{"compound": "bare Mo(110)", "system": "reaction SiMe3(NHSiMe3) → SiMe3* + NHSiMe3* (SiMe3(NHSiMe3) = hexamethyldisilazane), 1.12 nm² cell, gas at 10 Pa", "method": "transition-state theory on optB88-vdW//r2SCAN+rVV10", "remark": "r2SCAN+rVV10 missed its lab check on sticking probabilities; from a constrained structure, not a true saddle; with estimated vibrations", "Arrhenius activation energy of the reaction from the adsorbed state at 250 °C [eV]": 0.18, "log10 of the forward rate constant from the adsorbed state (s⁻¹) at 250 °C": 11.8, "log10(k_−1/s⁻¹) for the reverse step at 250 °C": -0.4, "log10 of the site-normalised forward rate (s⁻¹) at 250 °C, reverse step neglected": 4.2}
{"compound": "clean Cu(111)", "system": "reaction HfCl4 → HfCl3* + Cl* at a full inhibitor layer of hexafluoroacetylacetone (enol) (bound by Hhfac → C5HO2F6* + ½ H2; 2.7 per nm²), less one molecule per cell,, 1.48 nm² cell, gas at 10 Pa", "method": "transition-state theory on rev-vdW-DF2//r2SCAN+rVV10", "remark": "not checked against measurements; the inhibitors move aside, over an unknown barrier; with estimated vibrations", "Arrhenius activation energy of the reaction from the adsorbed state at 250 °C [eV]": 0.28, "log10 of the forward rate constant from the adsorbed state (s⁻¹) at 250 °C": 10.5, "log10(k_−1/s⁻¹) for the reverse step at 250 °C": 11.3, "log10 of the site-normalised forward rate (s⁻¹) at 250 °C, reverse step neglected": 3.4}
{"compound": "disordered RuO2 layer on Ru(0001), with 3.8 OH per nm² (a model of ruthenium's native oxide)", "system": "reaction OH* + BuSH → SBu* + H2O (BuSH = butanethiol), 1.57 nm² cell, gas at 10 Pa", "method": "transition-state theory on r2SCAN+rVV10", "remark": "this method missed its lab check on sticking probabilities; one patch of a glass that a learned potential made", "Arrhenius activation energy of the reaction from the adsorbed state at 250 °C [eV]": 0.89, "log10 A (s⁻¹), reaction from the adsorbed state, 250 °C": 12.9, "log10 of the forward rate constant from the adsorbed state (s⁻¹) at 250 °C": 4.3, "log10(k_−1/s⁻¹) for the reverse step at 250 °C": 1.3, "log10 of the reactive sticking coefficient at 250 °C": 0.0}
{"compound": "amorphous SiO2 with 4.1 OH per 100 Å² of surface", "system": "reaction O-H* + WF6 → O-WF5* + HF at a full inhibitor layer of acetic acid (bound by AcOH + OH* → C2H3O2* + H2O; 3.4 per nm²), less one molecule per cell,, 1.45 nm² cell, gas at 10 Pa", "method": "transition-state theory on ωB97M-V//r2SCAN+rVV10", "remark": "not checked against measurements; one patch of a glass that a learned potential made; the slab has a lower form; with estimated vibrations", "Arrhenius activation energy of the reaction from the adsorbed state at 400 °C [eV]": 0.80, "log10 of the forward rate constant from the adsorbed state (s⁻¹) at 400 °C": 5.9, "log10(k_−1/s⁻¹) for the reverse step at 400 °C": 6.4, "log10 of the reactive sticking coefficient at 400 °C": -7.8}
{"compound": "amorphous HfO2 with 6.7 OH per 100 Å² of surface", "system": "reaction O-[C3H9Si]* + HfCpCl3 → O-Hf(C5H5)Cl2* + [C3H9Si]Cl (HfCpCl3 = trichloro(cyclopentadienyl)hafnium) at a full inhibitor layer of (dimethylamino)trimethylsilane (bound by SiMe3(NMe2) + H* → SiC3H9* + C2H7N; 2.5 per nm²), 1.19 nm² cell, gas at 10 Pa", "method": "transition-state theory on r2SCAN+rVV10", "remark": "not checked against measurements; from a constrained structure, not a true saddle; one patch of a glass that a learned potential made; the products lie above the transition state; with estimated vibrations", "Arrhenius activation energy of the reaction from the adsorbed state at 250 °C [eV]": 0.63, "log10 A (s⁻¹), reaction from the adsorbed state, 250 °C": 12.0, "log10 of the forward rate constant from the adsorbed state (s⁻¹) at 250 °C": 5.9, "log10 of the reactive sticking coefficient at 250 °C": -5.7}
{"compound": "clean Ru(0001)", "system": "reaction Ru(EtCp)2 → C14H17Ru* + H* (by C-H scission; Ru(EtCp)2 = bis(ethylcyclopentadienyl)ruthenium) at a full inhibitor layer of ethanol (bound by EtOH → C2H5O* + ½ H2; 5.7 per nm²), 1.57 nm² cell, gas at 10 Pa", "method": "transition-state theory on r2SCAN+rVV10", "remark": "not checked against measurements; the inhibitors move aside, over an unknown barrier; with estimated vibrations", "Arrhenius activation energy of the reaction from the adsorbed state at 250 °C [eV]": 1.22, "log10 A (s⁻¹), reaction from the adsorbed state, 250 °C": 12.8, "log10 of the forward rate constant from the adsorbed state (s⁻¹) at 250 °C": 1.1, "log10(k_−1/s⁻¹) for the reverse step at 250 °C": 3.9, "log10 of the reactive sticking coefficient at 250 °C": -11.9}
{"compound": "bare NiAl(110) surface", "system": "reaction HfCl4 → HfCl3* + Cl*, 0.92 nm² cell, gas at 10 Pa", "method": "transition-state theory on rev-vdW-DF2//r2SCAN+rVV10", "remark": "this method missed its lab check on sticking probabilities", "Arrhenius activation energy of the reaction from the adsorbed state at 250 °C [eV]": 0.44, "log10 of the forward rate constant from the adsorbed state (s⁻¹) at 250 °C": 8.6, "log10(k_−1/s⁻¹) for the reverse step at 250 °C": 11.8, "log10 of the site-normalised forward rate (s⁻¹) at 250 °C, reverse step neglected": 4.1}
{"compound": "amorphous TiO2 with 4.1 OH per nm²", "system": "reaction O-H* + Ru(chd)(CO)3 → O-Ru(CO)3(chd·H)* (Ru(chd)(CO)3 = tricarbonyl(1,3-cyclohexadiene)ruthenium), 1.46 nm² cell, gas at 10 Pa", "method": "transition-state theory on ωB97M-V//r2SCAN+rVV10", "remark": "r2SCAN+rVV10 missed its lab check on sticking probabilities; one patch of a glass that a learned potential made", "Arrhenius activation energy of the reaction from the adsorbed state at 250 °C [eV]": 0.79, "log10 of the forward rate constant from the adsorbed state (s⁻¹) at 250 °C": 4.3, "log10(k_−1/s⁻¹) for the reverse step at 250 °C": 5.4, "log10 of the site-normalised forward rate (s⁻¹) at 250 °C, reverse step neglected": -1.4}
{"compound": "bare TiN(100) surface", "system": "reaction SiMe3(NEt2) → C7H18NSi* + H* (by C-H scission, on the surface's metal atoms; SiMe3(NEt2) = (diethylamino)trimethylsilane), 1.16 nm² cell, gas at 10 Pa", "method": "transition-state theory on optB88-vdW//r2SCAN+rVV10", "remark": "r2SCAN+rVV10 missed its lab check on sticking probabilities; with estimated vibrations", "Arrhenius activation energy of the reaction from the adsorbed state at 250 °C [eV]": 1.64, "log10 of the forward rate constant from the adsorbed state (s⁻¹) at 250 °C": -2.0, "log10(k_−1/s⁻¹) for the reverse step at 250 °C": 4.4, "log10 of the reactive sticking coefficient at 250 °C": -12.7}
{"compound": "amorphous Si3N4 with surface densities of 4.3 NH2 and 4.3 NH per nm²", "system": "reaction N-H* + GeCl4 → N-GeCl3* + HCl, 1.16 nm² cell, gas at 10 Pa", "method": "transition-state theory on ωB97M-V//r2SCAN+rVV10", "remark": "r2SCAN+rVV10 missed its lab check on sticking probabilities; includes a surface proton's move; its edge-sharing tetrahedra may be unusually reactive; one patch of a glass that a learned potential made; the slab has a lower form", "Arrhenius activation energy of the reaction from the adsorbed state at 250 °C [eV]": 0.80, "log10 of the forward rate constant from the adsorbed state (s⁻¹) at 250 °C": 4.4}
{"compound": "amorphous Ta2O5 with 4.7 OH per 100 Å² of surface", "system": "reaction C5H13O2Si* + H2 → C5H14O2Si + H* at a full inhibitor layer of trimethoxy(propyl)silane (bound by Si(nPr)(OMe)3 + H* → SiC5H13O2* + CH4O; 1.6 per nm²), 1.27 nm² cell, gas at 10 Pa", "method": "transition-state theory on r2SCAN+rVV10", "remark": "this method missed its lab check on layers' densities and losses; one patch of a glass that a learned potential made; the slab has a lower form", "Arrhenius activation energy of the reaction from the adsorbed state at 250 °C [eV]": 2.31, "log10 A (s⁻¹), reaction from the adsorbed state, 250 °C": 11.2, "log10 of the forward rate constant from the adsorbed state (s⁻¹) at 250 °C": -11.0, "log10(k_−1/s⁻¹) for the reverse step at 250 °C": 3.5, "Arrhenius activation energy of the gaseous product's desorption step, 250 °C [eV]": 1.07, "log10(A_des / s⁻¹) for the gaseous product at 250 °C": 19.1}
{"compound": "Si(100)-(2×1), with one H on each dimer atom", "system": "reaction MoO2Br2 → MoOBr2(H)* + O* (in which its Mo-O bond parts, with what it took from the surface in brackets), 1.18 nm² cell, gas at 10 Pa", "method": "transition-state theory on r2SCAN+rVV10", "remark": "this method missed its lab check on sticking probabilities", "Arrhenius activation energy of the reaction from the adsorbed state at 250 °C [eV]": 0.85, "log10 A (s⁻¹), reaction from the adsorbed state, 250 °C": 11.8, "log10 of the forward rate constant from the adsorbed state (s⁻¹) at 250 °C": 3.6, "log10(k_−1/s⁻¹) for the reverse step at 250 °C": -4.8, "log10 of the reactive sticking coefficient at 250 °C": -9.9}
{"compound": "bare W(110)", "system": "reaction hexyne → C6H9* + H* (by C-H scission; hexyne = 3-hexyne), 1.13 nm² cell, gas at 10 Pa", "method": "transition-state theory on optB88-vdW//r2SCAN+rVV10", "remark": "r2SCAN+rVV10 missed its lab check on sticking probabilities", "Arrhenius activation energy of the reaction from the adsorbed state at 250 °C [eV]": 0.44, "log10 of the forward rate constant from the adsorbed state (s⁻¹) at 250 °C": 9.2, "log10(k_−1/s⁻¹) for the reverse step at 250 °C": 7.5, "log10 of the reactive sticking coefficient at 250 °C": 0.0}
{"compound": "amorphous Al2O3 with 7.2 OH per 100 Å² of surface", "system": "reaction Mo(CO)6 → Mo(CO)5* + CO at a full inhibitor layer of 1,2,4-triazole (bound by triazole + OH* → C2H2N3* + H2O; 2.7 per nm²), 1.11 nm² cell, gas at 10 Pa", "method": "transition-state theory on rev-vdW-DF2//r2SCAN+rVV10", "remark": "not checked against measurements; one patch of a glass that a learned potential made; the slab has a lower form; with estimated vibrations", "Arrhenius activation energy of the reaction from the adsorbed state at 250 °C [eV]": 1.51, "log10 of the forward rate constant from the adsorbed state (s⁻¹) at 250 °C": -2.6, "log10(k_−1/s⁻¹) for the reverse step at 250 °C": 8.9, "log10 of the reactive sticking coefficient at 250 °C": -14.0}
{"compound": "wurtzite-type CoO(0001) surface with a bridging OH coverage of 5.7 nm⁻² (model of the native oxide of Co)", "system": "reaction O-H* + MoO2Cl2 → O-MoO2Cl* + HCl, 1.40 nm² cell, gas at 10 Pa", "method": "transition-state theory on optB88-vdW//r2SCAN+rVV10", "remark": "r2SCAN+rVV10 missed its lab check on sticking probabilities; a lower path may exist; a structure isn't fully relaxed; includes a rearrangement of the surface; other bonds change too; this method nearly closes the oxide's gap", "Arrhenius activation energy of the reaction from the adsorbed state at 250 °C [eV]": 1.35, "log10 of the forward rate constant from the adsorbed state (s⁻¹) at 250 °C": -1.0}
{"compound": "bare Pt(111)", "system": "reaction Ru(tmm)(CO)3 → Ru(tmm)(CO)2* + CO* (Ru(tmm)(CO)3 = tricarbonyl(trimethylenemethane)ruthenium) at a full inhibitor layer of (dimethylamino)trimethylsilane (bound by SiMe3(NMe2) → SiC5H14N* + ½ H2; 1.8 per nm²), 1.67 nm² cell, gas at 10 Pa", "method": "transition-state theory on r2SCAN+rVV10", "remark": "not checked against measurements; from a constrained structure, not a true saddle; the inhibitors move aside, over an unknown barrier; the top may be a constrained point on the way into the layer; with estimated vibrations", "Arrhenius activation energy of the reaction from the adsorbed state at 250 °C [eV]": 0.85, "log10 A (s⁻¹), reaction from the adsorbed state, 250 °C": 12.1, "log10 of the forward rate constant from the adsorbed state (s⁻¹) at 250 °C": 3.9, "log10(k_−1/s⁻¹) for the reverse step at 250 °C": -11.7, "log10 of the reactive sticking coefficient at 250 °C": -9.6}
{"compound": "amorphous Si2N2O (1.7 NH2/nm², 3.4 OH/nm², 3.4 NH/nm²)", "system": "reaction O-H* + RuO4 → O-RuO3(OH)*, 1.18 nm² cell, gas at 10 Pa", "method": "transition-state theory on HSE06-D3(BJ)//r2SCAN+rVV10", "remark": "r2SCAN+rVV10 missed its lab check on sticking probabilities; an electron probably moves on adsorption; its edge-sharing tetrahedra may be unusually reactive; its electronic state is in doubt; one patch of a glass that a learned potential made; the slab has a lower form", "Arrhenius activation energy of the reaction from the adsorbed state at 250 °C [eV]": 1.25, "log10 of the forward rate constant from the adsorbed state (s⁻¹) at 250 °C": -0.3, "log10 of the site-normalised forward rate (s⁻¹) at 250 °C, reverse step neglected": -7.1}